amorphous SiO2 with 4.1 OH per nm², C atom (in C4H8O; bonded to 3 H and C) of reacted butanal (inserted into a surface Si-O bond), coverage 0.69 per nm² by r2SCAN ΔSCF on r2SCAN+rVV10 geometries (remark: not checked against measurements; one small patch, and a learned potential made the glass; the surface is metastable, as it has a lower form; other products may be lower) → core-level C 1s binding-energy shift (relative to C bonded to 3 H and C in gaseous butanal) -0.53 eV, initial-state part of the C 1s shift (relative to C bonded to 3 H and C in gaseous butanal) 0.17 eV, final-state (screening) part of the C 1s shift (relative to C bonded to 3 H and C in gaseous butanal) -0.70 eV
bare (0001)-oriented ruthenium surface, C atom (bonded to 2 C and S, and to Ru of the surface) of intact adsorbed PhSH, adsorbed at an areal density of 0.99/nm² by r2SCAN ΔSCF on r2SCAN+rVV10 geometries (remark: not checked against measurements; at best metastable, as a reacted form is lower) → core-level C 1s binding-energy shift (relative to C bonded to 2 C and S in gaseous PhSH, after adding the adsorbate-free surface's work function) -1.08 eV, initial-state part of the C 1s shift (relative to C bonded to 2 C and S in gaseous PhSH, after adding the adsorbate-free surface's work function) 1.73 eV, final-state (screening) part of the C 1s shift (relative to C bonded to 2 C and S in gaseous PhSH, after adding the adsorbate-free surface's work function) -2.81 eV
O-covered Mo(110) (0.50 ML, threefold sites, 2×1), C atom (bonded to 2 H and 2 C; one of 2 alike) of intact adsorbed BuNH2, adsorbed at an areal density of 0.89/nm² by PBEsol ΔSCF on r2SCAN+rVV10 geometries (remark: not checked against measurements; the hole is probably overscreened in this small cell) → core-level C 1s binding-energy shift (relative to C bonded to 2 H and 2 C in gaseous BuNH2, 1.52 and 1.52 Å from its heavy neighbours, after adding the adsorbate-free surface's work function) -0.41 eV
Si(100)-(2×1), with one F on each dimer atom, C atom (in C4H10Ga; bonded to 3 H and C; one of 2 alike) of reacted GaEt3 (split into C4H10FGa (with F from the slab, with no bond to the surface) and C2H5 (on Si)), coverage 0.85 per nm² by r2SCAN ΔSCF on r2SCAN+rVV10 geometries (remark: not checked against measurements; other products may be lower) → C 1s XPS chemical shift vs. C bonded to 3 H and one C in gaseous TEGa 0.22 eV, initial-state part of the C 1s shift (relative to C bonded to 3 H and C in gaseous GaEt3) 1.35 eV, final-state (screening) part of the C 1s shift (relative to C bonded to 3 H and C in gaseous GaEt3) -1.13 eV